DFT results

CH3C(CH)N adsorbed on Si-terminated CoSi2(111)
functional: rev-vdW-DF2
C-N bond length within the adsorbate: 1.34 Å

MoO((CH₃)₃CN)/Mo(110)
functional: rev-vdW-DF2
remark: a ligand is bound by another atom than usual
C-N bond length within the adsorbate: 1.48 Å
Mo-O bond length within the adsorbate: 2.07 Å